Computed values

amorphous In-Zn-O with In:Zn = 1:3, O atom (bonded to 1 In and 3 Zn; 3.10 Å from the defect) at an O vacancy (charge 0; the missing O was bonded to 1 In and 3 Zn; nearest metals In at 1.7 Å, Zn at 1.8 Å, Zn at 2.1 Å, Zn at 2.5 Å and In at 3.3 Å) by r2SCAN (remark: not checked against measurements; a learned potential made the glass; it may ionize in a larger cell; with the core hole its sign may differ) => initial-state O 1s binding energy relative to the average for oxygen in the defect-free film 0.01 eV, O 1s binding energy shift in the initial-state approximation, relative to the same atom without the defect -0.41 eV
a-In–Ga–Zn–O with cation ratio In:Ga:Zn = 1:4:1, O atom (bonded to 3 Ga and 1 Zn; 3.56 Å from the defect) at an O vacancy holding two H (charge +2; as one H on metal and a hydroxyl; the missing O was bonded to 3 Ga and 1 Zn; nearest metals Ga at 1.8 Å, Ga at 2.0 Å, Ga at 2.4 Å, Zn at 2.7 Å and Ga at 3.5 Å) by r2SCAN (remark: not checked against measurements; a learned potential made the glass; without the cell's charged background, about 0.2 eV higher per unit of positive charge; with the core hole its sign may differ) => initial-state O 1s binding energy relative to the average for oxygen in the defect-free film 0.51 eV, O 1s binding energy shift in the initial-state approximation, relative to the same atom without the defect 0.19 eV
amorphous Ga-Zn-O with Ga:Zn = 1:1, O atom (bonded to 2 Ga and 2 Zn; 2.51 Å from the defect) at interstitial H (charge -1; as H on metal; nearest metals Zn at 1.7 Å, Ga at 1.8 Å, Zn at 2.6 Å, Ga at 2.7 Å and Zn at 2.7 Å) by r2SCAN (remark: not checked against measurements; a learned potential made the glass; usually not the lowest form at this charge; without the cell's charged background, about 0.2 eV higher per unit of positive charge; with the core hole its sign may differ) => initial-state O 1s binding energy relative to the average for oxygen in the defect-free film 0.75 eV, O 1s binding energy shift in the initial-state approximation, relative to the same atom without the defect -0.04 eV
a-In–Ga–Zn–O with cation ratio In:Ga:Zn = 1:3:6, O atom (neighbours Zn at 1.91 Å (which has 4 O), In at 2.09 Å (5 O), In at 2.10 Å (5 O); 1.72 Å from the defect) at an O vacancy (charge +2; the missing O was bonded to 3 In and 1 Zn; nearest metals Zn at 2.4 Å, In at 2.4 Å, In at 2.5 Å, In at 2.7 Å and In at 2.9 Å) by r2SCAN (remark: not checked against measurements; a learned potential made the glass; includes a lasting rearrangement of the glass; without the cell's charged background, about 0.2 eV higher per unit of positive charge; with the core hole its sign may differ) => initial-state O 1s binding energy relative to the average for oxygen in the defect-free film -0.26 eV, O 1s binding energy shift in the initial-state approximation, relative to the same atom without the defect -0.47 eV
a-In–Ga–Zn–O with cation ratio In:Ga:Zn = 5:1:3, O atom (bonded to 3 In; to 4 In without the defect; 3.39 Å from the defect) at interstitial H (charge +1; as a hydroxyl; nearest metals Ga at 2.3 Å, In at 2.5 Å, Ga at 2.8 Å, In at 2.9 Å and Zn at 3.0 Å) by r2SCAN (remark: not checked against measurements; a learned potential made the glass; includes a lasting rearrangement of the glass; without the cell's charged background, about 0.2 eV higher per unit of positive charge; with the core hole its sign may differ) => initial-state O 1s binding energy relative to the average for oxygen in the defect-free film -0.39 eV, O 1s binding energy shift in the initial-state approximation, relative to the same atom without the defect -0.70 eV
a-In–Ga–Zn–O with cation ratio In:Ga:Zn = 3:2:1, O atom (bonded to 2 In and 1 Zn; to 1 In, 1 Ga and 1 Zn without the defect; 2.72 Å from the defect) at an O vacancy holding two H (charge 0; as two H on metals; the missing O was bonded to 2 In and 2 Ga; nearest metals Ga at 1.6 Å, Ga at 1.9 Å, In at 2.9 Å, In at 3.4 Å and In at 3.5 Å) by r2SCAN (remark: not checked against measurements; a learned potential made the glass; includes a lasting rearrangement of the glass; with the core hole its sign may differ) => initial-state O 1s binding energy relative to the average for oxygen in the defect-free film -0.39 eV, O 1s binding energy shift in the initial-state approximation, relative to the same atom without the defect -0.19 eV
amorphous Ga2O3, O atom (neighbours Ga at 1.83 Å (which has 4 O), Ga at 1.88 Å (4 O), Ga at 1.90 Å (4 O); 3.37 Å from the defect) at an O vacancy holding one H (charge -1; as H on metal; the missing O was bonded to 3 Ga; nearest metals Ga at 1.9 Å, Ga at 2.0 Å, Ga at 2.2 Å, Ga at 3.0 Å and Ga at 3.2 Å) by r2SCAN (remark: not checked against measurements; a learned potential made the glass; metals trap two of the electrons; without the cell's charged background, about 0.2 eV higher per unit of positive charge; with the core hole its sign may differ) => initial-state O 1s binding energy relative to the average for oxygen in the defect-free film 0.35 eV, O 1s binding energy shift in the initial-state approximation, relative to the same atom without the defect 0.65 eV
amorphous In-Ga-O with In:Ga = 1:5, O atom (bonded to 1 In and 2 Ga; 3.71 Å from the defect) at interstitial H (charge +1; as a hydroxyl; nearest metals Ga at 2.4 Å, Ga at 2.5 Å, Ga at 2.6 Å, In at 2.8 Å and Ga at 2.8 Å) by r2SCAN (remark: not checked against measurements; a learned potential made the glass; without the cell's charged background, about 0.2 eV higher per unit of positive charge; with the core hole its sign may differ) => initial-state O 1s binding energy relative to the average for oxygen in the defect-free film -0.23 eV, O 1s binding energy shift in the initial-state approximation, relative to the same atom without the defect 0.14 eV
a-In–Ga–Zn–O with cation ratio In:Ga:Zn = 1:2:1, O atom (bonded to 1 In, 1 Ga and 1 Zn; 3.30 Å from the defect) at interstitial H (charge -1; as a hydroxyl; nearest metals Ga at 2.3 Å, Ga at 2.4 Å, In at 2.5 Å, Ga at 2.6 Å and In at 2.9 Å) by r2SCAN (remark: not checked against measurements; a learned potential made the glass; metals trap two of the electrons, and in HSE06 such forms are almost never as stable as charge +1; includes a lasting rearrangement of the glass; without the cell's charged background, about 0.2 eV higher per unit of positive charge; with the core hole its sign may differ) => initial-state O 1s binding energy relative to the average for oxygen in the defect-free film 0.35 eV, O 1s binding energy shift in the initial-state approximation, relative to the same atom without the defect 0.10 eV
a-In–Ga–Zn–O with cation ratio In:Ga:Zn = 2:1:2, O atom (bonded to 2 In and 1 Zn; 3.12 Å from the defect) at an O vacancy with one H 2.2 Å away (charge -1; as H on metal; the missing O was bonded to 1 In and 3 Zn; the metals nearest to the vacant site are Zn at 1.5 Å, In at 1.9 Å, Zn at 2.4 Å, Zn at 2.5 Å and Zn at 3.7 Å) by r2SCAN (remark: not checked against measurements; a learned potential made the glass; metals trap two of the electrons, and in HSE06 such forms are almost never as stable as charge +1; without the cell's charged background, about 0.2 eV higher per unit of positive charge; with the core hole its sign may differ) => initial-state O 1s binding energy relative to the average for oxygen in the defect-free film -0.48 eV, O 1s binding energy shift in the initial-state approximation, relative to the same atom without the defect 0.00 eV
amorphous In-Zn-O with In:Zn = 2:1, O atom (bonded to 3 In and 1 Zn; to 2 In and 1 Zn without the defect; 3.07 Å from the defect) at an O vacancy (charge 0; the missing O was bonded to 3 In; nearest metals In at 1.9 Å, In at 2.0 Å, In at 2.5 Å, Zn at 3.0 Å and Zn at 3.1 Å) by r2SCAN (remark: not checked against measurements; a learned potential made the glass; with the core hole its sign may differ) => initial-state O 1s binding energy relative to the average for oxygen in the defect-free film -0.01 eV, O 1s binding energy shift in the initial-state approximation, relative to the same atom without the defect 0.08 eV
amorphous In-Ga-O with In:Ga = 1:2, O atom (bonded to 4 Ga; 2.73 Å from the defect) at an O vacancy (charge +2; the missing O was bonded to 1 In and 2 Ga; nearest metals Ga at 1.7 Å, Ga at 2.0 Å, In at 2.5 Å, Ga at 3.0 Å and Ga at 3.0 Å) by r2SCAN (remark: not checked against measurements; a learned potential made the glass; without the cell's charged background, about 0.2 eV higher per unit of positive charge; with the core hole its sign may differ) => initial-state O 1s binding energy relative to the average for oxygen in the defect-free film 0.68 eV, O 1s binding energy shift in the initial-state approximation, relative to the same atom without the defect 0.16 eV